Simulation summary

formula & functional & remark & EWF [eV] \\
\hline
crystalline Re on amorphous HfO2 with 4.5 O/nm² between them & r²SCAN & a learned potential made the glass; this method failed its lab check & 4.494 \\